{"compound": "Bi3In2Au4", "space_group": "C2/m", "method": "r2SCAN+rVV10", "g(E_F) [per eV per atom]": 0.42}